Simulation summary

Task: estimate the transition-state theory on r2SCAN+rVV10 (no better than guessing on published processes) result for the initial uptake of tetrakis(dimethylamido)hafnium after the inhibitor acetic acid (100 Pa; a layer with a one-molecule gap in each cell wherever it stays) on bare W(110) vs. β-Si3N4(0001), σ(OH) = 6.0 nm⁻², σ(NH) = 6.0 nm⁻² (precursor supplied at 10 Pa) (remark: this method missed its lab check on sticking probabilities; first steps on ideal surfaces, not a film's selectivity; the slab has a lower form; this approach missed its lab check on selectivity; uptake on W(110) is rough).
Answer: orders of magnitude in uptake-rate ratio, W(110) over hydroxylated Si3N4, at 150 °C -29.3, orders of magnitude in uptake-rate ratio, W(110) over hydroxylated Si3N4, at 250 °C -25.8 and orders of magnitude in uptake-rate ratio, W(110) over hydroxylated Si3N4, at 350 °C -23.2